Calculations on BiO2 [P42/mnm] (started as Imma) with RPA@r2SCAN yield an energy relative to the rutile structure of -0.51 meV/atom.

Calculations on tetragonal PdF2 (starting from orthorhombic Pnnm) with RPA@r2SCAN yield an energy relative to the rutile structure of 0.74 meV/atom.